According to PBEsol, at 300 K with vibrations, orthorhombic YbAg3 [Pmmn, no. 59] has an atomic volume at 300 K with phonon contributions (PBEsol) of 19.74 A^3/atom.